Simulation summary

At the DFT-PBEsol level, RbBi2Br7 (P-1) shows a length of lattice vector a of 7.554 Å, a unit cell dimension b of 9.568 Å, a c lattice constant of 10.45 Å, a calculated density of 4.942 g cm⁻³, a nearest-neighbor distance averaged over all atoms of 2.845 Å and a shortest interatomic contact of 2.677 Å.
At the rMS-RPBEl level, the point defect Sn$_\text{Zn}$ (5-fold site) in tetragonal CaZn$_2$Al$_2$ (P4/nmm, tetragonal) (5% Sn doping) shows a DOS within ~0.4 eV of E$_F$ of 0.326 states/eV per atom.
At the HSE03 level, Pb4SnS4Te (R3m) shows a calculated VBM–CBM gap of 0.59 eV.
According to DFT-HSE06, the (11-20) surface of Ta4Al2CN (P-3m1) (4.5 Å film) (remark: doubtful: it includes the strain energy of another functional's geometry) has a surface energy per unit area of 2.60 J m⁻².